Computed values

We ran DFT-r2SCAN on KSn2(PO4)3 [R-3] (for T = 600 K) and found that its κph is 1.1 W/mK, its lattice contribution to thermal conductivity in the isotopically pure limit is 1.1 W/mK, its lattice thermal conductivity at a crystallite size of 100 nm is 1.1 W/mK, its thermal diffusivity of the lattice is 0.41 mm²/s, its volumetric heat capacity at constant volume is 2.70 MJ/(m³ K) and its anharmonic phonon linewidth as a percentage of phonon frequency (weighted by heat capacity) is 7.6.